First-principles data

| compound | space group | theory | remark | result |
|---|---|---|---|---|
| MnVO5As | C2/c | DFT (r2SCAN) | - | largest atomic moment 4.14 μB; magnetisation 0.00 T; lead of parallel spins over the best other order -46 meV per magnetic atom |
| EuNbO4 | C2/c | DFT (r2SCAN) | the magnetic order is undecided | largest atomic moment 5.96 μB; magnetisation 0.91 T; lead of parallel spins over the best other order 0.0 meV per magnetic atom |
| FeAl2O4 | I41/amd | r²SCAN+rVV10 | - | largest atomic moment 3.24 μB; magnetisation 0.00 T; lead of parallel spins over the best other order -25 meV per magnetic atom |
| vanadium antimonate | P-421m | r²SCAN+U | - | largest atomic moment 1.53 μB; magnetisation 0.00 T; lead of parallel spins over the best other order -5 meV per magnetic atom |
| V2TlSe2F | P4/mmm | DFT (r2SCAN) | - | largest atomic moment 2.04 μB; magnetisation 0.00 T; lead of parallel spins over the best other order -351.7 meV per magnetic atom |
| GdNi3IrB | Cmmm | DFT (r2SCAN) | - | largest atomic moment 7.06 μB; magnetisation 1.02 T; size of the spin polarisation at Fermi level 22 %; lead of parallel spins over the best other order 6 meV per magnetic atom |
| CrTl3KF5 | R-3m | r²SCAN+U | - | largest atomic moment 2.98 μB; magnetisation 0.00 T; lead of parallel spins over the best other order -205 meV per magnetic atom |
| NiAgF6 | P-1 | DFT-PBE | - | largest atomic moment 0.44 μB; magnetisation 0.11 T; size of the spin polarisation at Fermi level 99 %; lead of parallel spins over the best other order 2 meV per magnetic atom |
| CoBe4S5 | I-4 | DFT (r2SCAN) | - | largest atomic moment 2.33 μB; magnetisation 0.00 T; lead of parallel spins over the best other order -2 meV per magnetic atom |
| Pt4IrFe2Mn3 | P4/mmm | DFT-PBE | - | largest atomic moment 3.65 μB; magnetisation 0.00 T; size of the spin polarisation at Fermi level 0.0 %; lead of parallel spins over the best other order -275 meV per magnetic atom |
| Zr4CoN4 | P3m1 | DFT (r2SCAN) | the magnetic order is undecided | largest atomic moment 1.85 μB; magnetisation 0.21 T; size of the spin polarisation at Fermi level 0.0 %; lead of parallel spins over the best other order 3 meV per magnetic atom |
| Mn2TcC | Pnma | DFT (r2SCAN) | - | largest atomic moment 2.88 μB; magnetisation 0.00 T; size of the spin polarisation at Fermi level 0.0 %; lead of parallel spins over the best other order -183 meV per magnetic atom |